Calculations on Ti3SnO8 in R-3 with PW91 yield a m_e* of 1.53 mₑ.